## first transition state in the aqueous oxidation of the Si-H bond of SiH2(GeH3)-H (a cluster model of SiGe) by H2O2 with F⁻, 3 further explicit waters, etchant at 1 mol/L, its parts already together, multistep oxidation; at this point: Si-O forms and 2 H transfers
ωB97M-V/SMD//B3LYP-D4 results
Si-H Wiberg bond order (bond to the leaving group): 0.85
intrinsic atomic orbital charge on the central Si: 0.50 e
intrinsic atomic orbital charge on the leaving H: -0.23 e
Si-O Wiberg bond order (forming bond): 0.18

## Si-rich a-SiN:H with 13 at.% H (Si52N56H16 model), one HF molecule, most stable site in a single supercell, center 2.32 Å from the nearest unperturbed host atom, shortest guest–host distance d(H–N) = 1.67 Å
r²SCAN on r²SCAN+rVV10 geometries results
remark: not checked against measurements; the glass is a bond-switching model; for the intact gas, which may also react with the glass
solution energy (from the free gas, negative if bound): -0.58 eV

## isolated Mn adatom on Cu(110) under 1.5% biaxial compressive strain
transition-state theory on PBEsol with r²SCAN+rVV10's prefactor results
remark: not checked against measurements
rate per path of hopping in the second easiest direction (25 °C): 1.6e-08 s⁻¹
rate per path of hopping in the second easiest direction (100 °C): 0.00020 s⁻¹
rate per path of hopping in the second easiest direction (250 °C): 9.1 s⁻¹
rate per path of hopping in the second easiest direction (400 °C): 3500 s⁻¹

## a-In–Ga–Zn–O with cation ratio In:Ga:Zn = 2:3:1, In atom (bonded to 6 O; to 5 O without the defect; 2.93 Å from the defect) at interstitial H (charge -1; as a hydroxyl; nearest metals Ga at 2.4 Å, Ga at 2.5 Å, In at 2.6 Å, Ga at 2.7 Å and In at 2.9 Å)
r²SCAN results
remark: such values missed their lab check, which had only other elements; a learned potential made the glass; it may ionize in a larger cell; metals trap two of the electrons, and in HSE06 such forms are almost never as stable as charge +1; the sign means little, as η is near 1
quadrupole coupling C_Q of ¹¹⁵In: 169 MHz
field-gradient asymmetry η: 0.97

## zinc-blende GaSb (F-43m), Y on Ga's site, neutral, Y relaxed off the site, like an interstitial beside a vacancy
PBEsol (partly with r²SCAN force constants) + T-matrix results
remark: not checked against measurements; from a small supercell, whose images affect the defect strongly; the host's gap nearly or wholly closes in this functional
lowest resonant phonon-scattering frequency (sharp or broad, from the scattering phase shifts): 1.2 THz

## Ag diffusion along the coincidence interface of Rh(111) with Ti-terminated TiN(111), matched at 16:13 surface cells, rotated by 13.9°, TiN strained by -0.4% and -0.4%
RPBE results
remark: the same calculation in r2SCAN missed its lab check; an idealized interface; metastable, as the host can rebuild around the defect
activation energy including any defect formation (along [-101]): 2.91 eV
activation energy including any defect formation (along [1-21]): 2.91 eV
activation energy in the easiest direction minus the bulk's: -0.29 eV
activation energy in the easiest direction minus the bulk's, plus the segregation energy: -0.61 eV

## RuSi (Pm-3m), Ni atom occupying a Si lattice site (NiSi)
optB86b-vdW on r²SCAN geometries results
remark: not checked against measurements; may not be converged with the cell's size
solution energy (against bulk Ni and bulk Si): 0.85 eV

## gas-phase dissociative ionization e⁻ + AsMe2(OSiMe3) → AsMe2⁺ + OSiMe3 + 2 e⁻
B2GP-PLYP-D3(BJ)//ωB97X-D3(BJ) results
remark: not checked against measurements
thermochemical threshold energy at 0 K: 11.66 eV

## clean Pt(111), etch step XeF2(g) → F (on 1 Pt) + XeF (on 1 Pt) (XeF2 breaking its Xe-F bond), lateral cell area of 1.07 nm²
r²SCAN+rVV10 results
remark: not checked against measurements; a structure isn't fully relaxed; its electronic state is in doubt
activation barrier (from the adsorbed state): 0.05 eV
transition-state energy (relative to the separated reactants): -0.45 eV
reverse barrier: 1.00 eV
overall barrier (largest rise from any state to a later one): 0.05 eV

## reaction MoH2Cp2* → MoHCp2* + H* on Si-terminated tetragonal MoSi2(112) precovered with 6.1 Cl per nm², simulation cell of 1.65 nm² in the surface plane
RPBE//rev-vdW-DF2 results
remark: the surface itself rearranges; the layer rearranges into a higher form than its reference, and a lower one may exist; the search may have missed a lower arrangement of the layer; may include a further rebuilding of the surface; getting through the layer probably has a higher barrier
energy of the transition state relative to the gas-phase reactant: 2.12 eV

## single adatom of Cu at a step of type A (square microfacet) on Ag(111)
RPBE results
energy at the step's foot relative to the terrace: -0.453 eV

## diamond cubic Si, Te–Ga defect pair (TeSi–GaSi), charge 0, spin 1/2, about C3v symmetry, nucleus: Si with 4 Si at 2.35 to 2.36 Å, 5.77 Å from the atom with the most spin, mean of 3 alike
HSE results
remark: the cell is far too small for this state; sensitive to the k-mesh; the isotropic part lacks core polarization
isotropic ²⁹Si hyperfine coupling a: -22.2 MHz
axial ²⁹Si hyperfine coupling b (A∥ = a + 2b): -0.20 MHz